Sr2InFeO5 (Ima2) by PBE+U → enthalpy of formation -2.45 eV/atom
AuPdGa2 (Fm-3m) by MS2 (remark: doubtful: it includes the strain energy of another functional's geometry) → enthalpy of formation -0.35 eV/atom
WMoGeSi3 (Amm2) by PET-OMat-S (machine-learned potential) → enthalpy of formation -0.29 eV/atom
PbTiCl6 (Pmma) by rVV10 → enthalpy of formation -1.33 eV/atom
Ga3AlAs2Bi2 (Cm) by PBE+D4 → enthalpy of formation -0.06 eV/atom
Ag3Bi2AsSe6 (P-3m1) by DFT (r2SCAN) → enthalpy of formation -0.23 eV/atom
double perovskite ScPb2SbO6 by DFT (PBE) → enthalpy of formation -1.83 eV/atom
Sn2Ge5Si5 (P1) by PW91 → enthalpy of formation 0.10 eV/atom
Ta3NbS4Se4 (P3m1) by PBE+D3(BJ) → enthalpy of formation -0.98 eV/atom
PdNiGe2 (P21/m) by r²SCAN+rVV10 (remark: doubtful: it includes the strain energy of another functional's geometry) → enthalpy of formation -0.35 eV/atom
Cd2P2O7 (C2/m) by PW91 (remark: doubtful: it includes the strain energy of another functional's geometry) → enthalpy of formation -1.98 eV/atom
SnSiC2 (Pmm2) by DFT (PBEsol) (remark: doubtful: it includes the strain energy of another functional's geometry) → enthalpy of formation 0.70 eV/atom